Compound; Symmetry; Method; Formation energy [eV/atom]; expt.
rocksalt YN; -; r2SCAN meta-GGA; -2.0; formation enthalpy = -71.5 kcal/mol (fcc, 298 K)
TiCu7; Fm-3m; r2SCAN meta-GGA; 0.1; -
K3CuO2F2; Cmcm; r²SCAN+rVV10; -2.0; -
Bi8Fe5Cr3O24; P1; r²SCAN+U; -1.6; -
BeB2O4; R-3; B3LYP; -2.7; -
KMgBr3; R-3; r2SCAN meta-GGA; -1.8; -
RbTlCdS3; Cc; r²SCAN+rVV10; -0.8; -
Ti2Nb2CN3; R-3m; r2SCAN meta-GGA; -1.4; -
TaAsS; Immm; r²SCAN+rVV10; -0.8; -
CsSbTe4; P21/c; r²SCAN+rVV10; -0.4; -
RaO; P63/mmc; r2SCAN meta-GGA; -2.5; -
YZr2Ni3InBi2; Imm2; r²SCAN+rVV10; -0.6; -
Hf3TiTe2; P4mm; r²SCAN+D4; -0.6; -
In2B3Se3; P-1; r2SCAN meta-GGA; -0.4; -
Mg14CdMnO16; P4/mmm; r²SCAN+U; -2.8; -
NaMnAs; P4/nmm; r2SCAN meta-GGA; -0.7; -